tetragonal MgFe2MnN in P4/mmm, #123, (001) in-plane biaxial strain of +2% by SOGGA -> E(ε) − E(0) 9.890 meV per atom, average in-plane normal stress (+ tensile, − compressive) 6.869 GPa
WSbBi in I4/mmm by SCAN -> D(E) averaged from about 0.2 eV below to about 0.2 eV above EF 0.424 states/eV per atom
tetragonal Au4W in I4/m, #87 by GGA-PBEsol -> mean atomic volume 16.8 Å³/atom
zinc aluminate spinel in Fd-3m, #227 by GLLB-SC (remark: doubtful) -> directional harmonic mean hole mass ⟨1/mh*⟩⁻¹ 1.052 m0